1. triclinic Co2Cu6NiPt7 (space group P1): DFT-HSE06 (remark: doubtful: it includes the strain energy of another functional's geometry) energy of mixing from CoNi4Cu3 and CoPt4Cu3 in the Cm structure -39.18 meV/atom